Computed values

When α-cesium antimony chloride (P321, #150) (at a pressure of 4 GPa) is calculated with GGA-PBEsol, the change in volume is -16.27 %.

We ran r²SCAN on NaAuC2N2 (R-3, #148) (at a pressure of 7.5 GPa) and found that its change in volume is -17.88 %.

When HgGeO3 (R32, #155) (at a pressure of 6 GPa) is calculated with GGA-PBEsol, the change in volume is -3.348 %.

When PdCoNi6 (R-3m, #166) (at a pressure of 10 GPa) is calculated with GGA-PBEsol, the change in volume is -4.109 %.

We ran PBE+D3(BJ) on NbPCl (P-6m2) (at 3 GPa) and found that its change in volume is -4.798 %.

We ran GGA-PBEsol on InAuO (P-42m, #111) (at a pressure of 2 GPa) and found that its change in volume is -2.719 %.

When ReFeAs (P-62m, #189) (at a pressure of 7.5 GPa) is calculated with GGA-PBE, the change in volume is -2.785 %.

We ran GGA-PBEsol on NdZn2Si2 (I4/mmm) (at 2 GPa) and found that its change in volume is -2.123 %.

When rhombohedral barium titanate (at a pressure of 3 GPa) is calculated with GGA-PBE, the change in volume is -2.856 %.

We ran GGA-PBEsol on GeTaCSn (P3m1, #156) (at a pressure of 12 GPa) and found that its change in volume is -9.455 %.

We ran GGA-PBE on scheelite-type NaO4I (I41/a, #88) (at a pressure of 3 GPa) and found that its change in volume is -8.657 %.

When Mg3PSb (P3m1, #156) (at a pressure of 2 GPa) is calculated with GGA-PBEsol, the change in volume is -3.514 %.

When RbTe2Se6 (R-3m, #166) (at a pressure of 1 GPa) is calculated with r²SCAN, the change in volume is -3.891 %.

When In2AlAs2Sb (P3m1, #156) (at a pressure of 2 GPa) is calculated with GGA-PBEsol, the change in volume is -3.379 %.

We ran GGA-PBEsol on ZrSiSe4 (P-4m2, #115) (at a pressure of 4 GPa) and found that its change in volume is -4.981 %.

When HfNbO4 (P-4m2, #115) (at a pressure of 1.5 GPa) is calculated with GGA-PBE, the change in volume is -0.851 %.

We ran LDA on rubidium telluride (P63/mmc, #194) (at a pressure of 6 GPa) and found that its change in volume is -18.65 %.

When AgAu4Pd (P-6m2, #187) (at a pressure of 6 GPa) is calculated with GGA-PBEsol, the change in volume is -3.362 %.

When GeSiCSn (P3m1) (at 12 GPa) is calculated with GGA-PBEsol, the change in volume is -11.32 %.

When Si5C3Ge2 (R3m) (at 10 GPa) is calculated with GGA-PBEsol, the change in volume is -6.686 %.

When ordered PtIn1.5Ga0.5 (P-4m2, #115) (at a pressure of 4.5 GPa) is calculated with GGA-PBE, the change in volume is -4.137 %.

When PtCoO2 (R-3m) (at 4.5 GPa) is calculated with GGA-PBEsol, the change in volume is -1.640 %.

We ran GGA-PBE on MoRe (P3m1, #156) (at a pressure of 16 GPa) and found that its change in volume is -4.970 %.

We ran GGA-PBEsol on Cs2TiCl3Br3 (R3m, #160) (at a pressure of 4.5 GPa) and found that its change in volume is -18.15 %.

We ran GGA-PBEsol on Co2Ni2PbGe (P3m1, #156) (at a pressure of 10 GPa) and found that its change in volume is -5.671 %.

We ran GGA-PBEsol on Sn3Si7C2 (P3m1) (at 6 GPa) and found that its change in volume is -6.906 %.

When Sc2O2Se (I4/mmm, #139) (at a pressure of 9 GPa) is calculated with GGA-PBEsol, the change in volume is -7.123 %.

We ran PBE+D3(BJ) on cupric oxide (P63/mmc, #194) (at a pressure of 3 GPa) and found that its change in volume is -6.263 %.

When ordered WSe1.5Te0.5 (P3m1, #156) (at a pressure of 4 GPa) is calculated with rev-vdW-DF2, the change in volume is -6.748 %.

When ordered Sn0.25Ge0.375Si0.375 (P3m1, #156) (at a pressure of 2 GPa) is calculated with GGA-PBEsol, the change in volume is -2.734 %.

When Ga2NP (P3m1, #156) (at a pressure of 10 GPa) is calculated with GGA-PBEsol, the change in volume is -7.363 %.

When VWO5 (I4mm, #107) (at a pressure of 4.5 GPa) is calculated with GGA-PBEsol, the change in volume is -3.149 %.